Simulation summary

1. CuAu-I ordered InGaAs2: r2SCAN+rVV10 net magnetic moment μ 0.0 μB per atom
2. Mg2Ga2(CN2)5 (No. 1): r2SCANh net magnetic moment μ 0.0 μB per atom
3. IrZn2 (No. 139): r2SCAN net magnetic moment μ 0.0 μB per atom
4. RaIn4Se7 (C2/c): r2SCAN net magnetic moment μ 0.0 μB per atom
5. Li2Ga3AlAs2Te4 (No. 115): r2SCAN+rVV10 net magnetic moment μ 0.0 μB per atom
6. CaTaN2 (No. 227): r2SCAN net magnetic moment μ 0.0 μB per atom
7. AgInSe2 (No. 166): r2SCAN+rVV10 net magnetic moment μ 0.0 μB per atom
8. SnSiSe4 (No. 82): r2SCAN net magnetic moment μ 0.0 μB per atom